| Compound | Symmetry | Functional | Width of hyperbolic range [eV] | Mean interband ε2 from 800 to 2500 nm |
|---|---|---|---|---|
| La5Sr | P4/mmm | DFT (r2SCAN) | 0.00 | 47 |